We ran PBEsol+DMFT on Rh₃Ru₅ (Im3̄m, cubic) (on the lattice of Ru5Co3) and found that its largest long-lived d-shell local moment in the paramagnetic state is 0.515 μB, its maximum short-time (τ = 0) d-shell moment is 1.664 μB and its quasiparticle mass enhancement factor m*/mb is 1.434.